Computed values

Al1 Li1 S4 Sn1 [I-4] was studied in HSE, where its calculated bandgap equals 3.65 eV.